First-principles data

compound; space group; system; experiment; functional; calculated lowest direct bandgap [eV]
BaAl2TiO6; R32, rhombohedral; -; -; PW91; 1.649
Al2InGaO6; P-6m2; at 6 GPa; -; mBJ; 4.206
sodium selenate; Fddd, orthorhombic; -; -; PBE0@PBE; 6.084
rutile germanium dioxide; -; +2% uniaxial deformation along [100]; unstrained GeO2 (rutile, P42/mnm): band gap = 4.68 eV; LDA; 1.973
ordered Ge0.4Si0.6; Imm2, orthorhombic; -; -; LDA; 0.388
Y2PbTiO6; R32, rhombohedral; lattice fixed to that of Y2PbZrO6; -; GGA-PBEsol; 1.496
La2ScAlO6; R-3; +1.6% biaxial strain in the (0001) plane; -; SCAN; 4.812
2H-WTe2; P63/mmc; -; -; GW (G0W0 from PBE); 1.394